Within r²SCAN+rVV10, NH<sub>3</sub> on the Si(100)-(2×1):Br surface, one Br on every dimer atom (coverage 0.85 per nm², intact) is found to have a nearest nonbonded approach of adsorbate N to surface Br of 3.40 Å and a largest N-H bond length change upon adsorption of 0.001 Å.